When a surface Rh atom (bonded to 9 Rh, and to N of the adsorbate; 0.1 Å above the adsorbate-free surface's top heavy atom; one of 4 alike) beside reacted Sn(NMe2)4 (split into C6H18N3Sn (on Rh) and C2H6N (on Rh)) on bare Rh(111) (coverage 1.01 per nm²) is calculated with PBEsol ΔSCF on r2SCAN+rVV10 geometries (remark: its lab check passed, but had no case like this; other products may be lower), the core-level Rh 3d5/2 binding energy (from the Fermi level, calibrated to one measured line) is 307.07 eV and the core-level Rh 3d5/2 binding-energy shift (relative to the substrate's own line) is -0.15 eV.